First-principles data

Within r2SCAN+rVV10, a polar o-phase (Pca21) Hf₀.₅Zr₀.₅O₂ (111) layer between two grounded Rh (111) contacts (6 cation planes thick, ordered alloy, fcc Rh strained to fit the film, abrupt single-domain model, polarization counted from cubic fluorite, with 1 O added for each outermost cation at its top interface, polarized toward the top interface, at the interface that the polarization points toward) (remark: not checked against measurements) is found to have an interfacial Hf–Rh contact density (Hf in the film, Rh in the electrode) of 8.8 per nm², a minimum Hf(film)–Rh(electrode) interatomic distance d_min of 3.67 angstrom and an interatomic distance averaged over Hf(film)···Rh(electrode) contacts of 3.73 angstrom.